Simulation summary

TiZr3S6Se2 in R-3m by WC → calculated band gap Eg 0.00 eV
Ru2Rh2Cu2AlGa in P4mm by DFT-LDA (remark: doubtful: it includes the strain energy of another functional's geometry) → formation energy -0.18 eV per atom